Calculations on orthorhombic Y2AlSi2 [Immm, orthorhombic] (wavelength: 300, thickness: 10) with PBE, from the optical spectrum yield a plasma energy of the free electrons of 4.02 eV.

With r2SCAN, we obtain for tetragonal SrPd2Al2 [I4/mmm, tetragonal] a density of 5.84 g/cm³, an energy above competing phases of 32 meV/atom, a cohesive energy of 4.19 eV/atom and a states at Fermi level of 0.44 per eV per atom.